We ran r²SCAN+U fit to orders, Monte Carlo on CaFe2O4 (Cmc21) (transition: Néel) and found that its T_N (fit to magnetic configurations) is 684 K. As measured, CaFe2O4 (Pnma) has a Néel temperature of 180 K.
When Rb2NiFeO4 (C2) (transition: Néel) is calculated with r²SCAN+U fit to orders, Monte Carlo, the T_N (fit to magnetic configurations) is 744 K.